compound & symmetry & system & functional & result \\
\hline
bismuth(III) iodide (BiI3) & - & 2D form & DFT-PBE & electron affinity 4.03 eV \\
Sr2HfTiO6 & No. 38 & +3% equibiaxial strain in (001), other strain components zero & DFT (LDA) & mean electron mass 1.92 electron masses \\